Ca1 Co1 Cu1 Ge2 [I-4m2, no. 119], neutral Ge(Co) defect, 25-atom host supercell by BEEF-vdW → DOS within ~0.4 eV of EF 0.544 states/eV per atom, spin polarization near the Fermi level -12.89 %, largest atomic spin magnetic moment 0.507 μB
Mo1 Re1 S3 Se1 [P2/m, no. 10] by HSE06+D3(BJ) → DOS within ~0.4 eV of EF 0.333 states/eV per atom